Mo2Ta3Se2 (I4/mmm, tetragonal) by r²SCAN, from the Fermi surface → mean plasma frequency 3.75 eV